DFT results

1. TaMoS<sub>3</sub>Se in P3m1, neutral Se-on-S antisite defect (site 4 of 6), 36-atom cell: HSE06+D3(BJ) average DOS within approximately ±0.4 eV of the Fermi level 0.300 states/eV per atom
2. Al<sub>4</sub>Zr<sub>2</sub>C<sub>5</sub> (aluminum zirconium carbide) in C2/m: r2SCAN meta-GGA average DOS within approximately ±0.4 eV of the Fermi level 0.153 states/eV per atom
3. Co4Ni4CuRu5 in Pm: DFT (PBEsol) average DOS within approximately ±0.4 eV of the Fermi level 1.385 states/eV per atom, degree of spin polarisation around E<sub>F</sub> -5.09 %, largest atomic spin magnetic moment 1.654 μB, ΔE<sub>mix</sub> vs. R3m Co<sub>2</sub>Ni<sub>2</sub>Cu<sub>3</sub> and R3m Co<sub>2</sub>Ni<sub>2</sub>Ru<sub>3</sub> 45.71 meV atom⁻¹
4. Mn<sub>3</sub>Si (manganese silicide) in Fm-3m, Si-site Cu, 1 in 8: r2SCAN meta-GGA (remark: doubtful: the cells may be in different spin or electronic states, so their differences needn't come from the stated change) average DOS within approximately ±0.4 eV of the Fermi level 0.654 states/eV per atom, degree of spin polarisation around E<sub>F</sub> -22.70 %, total spin magnetic moment of the cell 70.42 μB, largest atomic spin magnetic moment 3.317 μB
5. Ti4CoPt3Si4 in Pm, neutral Ti vacancy (next to 1 Co, 5 Pt, 5 Si and 4 Ti), 24-atom cell: HISS average DOS within approximately ±0.4 eV of the Fermi level 0.388 states/eV per atom
6. Mg2LaAs2 in P-3m1: DFT-LDA average DOS within approximately ±0.4 eV of the Fermi level 0.389 states/eV per atom
7. Ti<sub>4</sub>SiN<sub>3</sub> in P6<sub>3</sub>/mmc: SOGGA average DOS within approximately ±0.4 eV of the Fermi level 0.455 states/eV per atom, polycrystalline shear modulus in the Voigt-Reuss-Hill approximation 153.3 GPa, Young's modulus E in the Hill approximation 378.9 GPa, C11 415.0 GPa, C12 143.4 GPa, C13 152.6 GPa
8. Cu6BiO8 in Fm-3m, neutral Cu interstitial, 30-atom cell: DFT-LDA average DOS within approximately ±0.4 eV of the Fermi level 0.569 states/eV per atom
9. Ga<sub>3</sub>Al<sub>3</sub>NAs<sub>5</sub> in Pm, neutral vacancy on the Al sublattice (next to 2 N), 24-atom cell: DFT (PBEsol) average DOS within approximately ±0.4 eV of the Fermi level 0.245 states/eV per atom
10. ScNiZn3 in Pm-3m, neutral Zn interstitial, 30-atom cell: DFT-LDA average DOS within approximately ±0.4 eV of the Fermi level 0.470 states/eV per atom
11. Au<sub>4</sub>In<sub>3</sub>Sb (gold indium antimonide) in I4/mmm, neutral vacancy on the Au sublattice (next to 5 In and 1 Sb), 32-atom cell: HSEsol (remark: doubtful) average DOS within approximately ±0.4 eV of the Fermi level 0.301 states/eV per atom
12. Ta4Co5IrAl6 in Fmm2: SOGGA average DOS within approximately ±0.4 eV of the Fermi level 0.949 states/eV per atom, degree of spin polarisation around E<sub>F</sub> -5.02 %, largest atomic spin magnetic moment 0.649 μB
13. Hf<sub>2</sub>S (hafnium sulfide) in P-3m1, Hf-site W, 1 in 18: HSE06 hybrid DFT average DOS within approximately ±0.4 eV of the Fermi level 0.341 states/eV per atom
14. Au-Al compound Au<sub>5</sub>Al in P-62m, neutral vacancy on the Al sublattice, 36-atom cell: BEEF-vdW average DOS within approximately ±0.4 eV of the Fermi level 0.303 states/eV per atom
15. Ga<sub>2</sub>NAs in R3m, neutral vacancy on the N sublattice, 28-atom cell: DFT-LDA (remark: doubtful) average DOS within approximately ±0.4 eV of the Fermi level 0.173 states/eV per atom
16. W<sub>3</sub>MoGe<sub>2</sub>Si<sub>6</sub> in C2/m, neutral vacancy on the Si sublattice (next to 3 Ge, 2 Si and 5 W), 36-atom cell: r2SCAN meta-GGA average DOS within approximately ±0.4 eV of the Fermi level 0.291 states/eV per atom
17. Sc5As4Se in C2/m: AM05 average DOS within approximately ±0.4 eV of the Fermi level 0.234 states/eV per atom
18. LaCo<sub>2</sub>BP in I4mm, neutral vacancy on the P sublattice, 25-atom cell: HSE06 hybrid DFT average DOS within approximately ±0.4 eV of the Fermi level 0.372 states/eV per atom
19. ZrRhGa in P-62m: r²SCAN+SOC (remark: doubtful: the cell's symmetry or starting geometry may have kept it from a lower structure) average DOS within approximately ±0.4 eV of the Fermi level 0.530 states/eV per atom
20. In5NAs4 in Imm2, Hg substituting for In (next to 2 N), 1 in 15: r2SCAN meta-GGA average DOS within approximately ±0.4 eV of the Fermi level 0.261 states/eV per atom
21. NbRhCoGa in I-4m2: r2SCAN meta-GGA average DOS within approximately ±0.4 eV of the Fermi level 0.541 states/eV per atom
22. V-Zn-Ga compound VZn<sub>2</sub>Ga in P4/mmm, neutral vanadium-on-Zn antisite defect, 32-atom cell: DFT-LDA average DOS within approximately ±0.4 eV of the Fermi level 0.481 states/eV per atom
23. Ba-In compound Ba<sub>3</sub>In<sub>5</sub> in P6<sub>3</sub>/mmc: HISS average DOS within approximately ±0.4 eV of the Fermi level 0.393 states/eV per atom
24. Zr<sub>4</sub>InGeN<sub>2</sub> in P-6m2, neutral native N interstitial, 32-atom cell: HISS average DOS within approximately ±0.4 eV of the Fermi level 0.330 states/eV per atom